DFT results

- orthorhombic LuVWO6 (space group Pna2_1): r2SCAN+U maximum magnetic moment on an individual atom 1.48 μB, magnetization 0.23 T, E(lowest non-FM order) − E(FM) 2 meV per magnetic atom
- tetragonal PbY2Mn3Te14 (space group P4mm): r2SCAN+rVV10 maximum magnetic moment on an individual atom 4.45 μB, magnetization 0.09 T, magnitude of the spin polarisation P at the Fermi energy 14 %, E(lowest non-FM order) − E(FM) -263 meV per magnetic atom
- triclinic Fe4WO9 (space group P-1): r2SCAN+U maximum magnetic moment on an individual atom 3.95 μB, magnetization 0.00 T, E(lowest non-FM order) − E(FM) -175 meV per magnetic atom
- orthorhombic Nd2CuSbO7 (space group Imma): r2SCAN+U (remark: 4f moments left out) maximum magnetic moment on an individual atom 0.98 μB, magnetization 0.00 T, E(lowest non-FM order) − E(FM) -36 meV per magnetic atom
- GdAlO3 perovskite (space group Pnma): r2SCAN meta-GGA maximum magnetic moment on an individual atom 6.86 μB, magnetization 0.00 T, E(lowest non-FM order) − E(FM) -2 meV per magnetic atom; vs experimental value: ordered moment = 6.1 μB (for Gd, below 0.83 of the Néel temperature, neutron diffraction)
- orthorhombic YFeB2 (space group Pnma): r2SCAN meta-GGA maximum magnetic moment on an individual atom 2.03 μB, magnetization 0.00 T, magnitude of the spin polarisation P at the Fermi energy 0.00 %, E(lowest non-FM order) − E(FM) -34 meV per magnetic atom
- Cu5ZnPt2O8 (space group Immm): r2SCAN+U (remark: the magnetic order is undecided) maximum magnetic moment on an individual atom 0.68 μB, magnetization 0.06 T, E(lowest non-FM order) − E(FM) -21.5 meV per magnetic atom
- Ba4SrFeOs2O12 (space group P4): r2SCAN+U maximum magnetic moment on an individual atom 3.85 μB, magnetization 0.16 T, E(lowest non-FM order) − E(FM) -65 meV per magnetic atom